First-principles data

Compound  Space group  Functional  Remark  Alloy formation enthalpy from the I4/mmm parent compounds Mn2Ni4Au2N and Mn2Co4Au2N [meV atom⁻¹]
orthorhombic Mn2Co3NiAu2N  Fmm2  optB88-vdW  doubtful: it includes the strain energy of another functional's geometry  5.919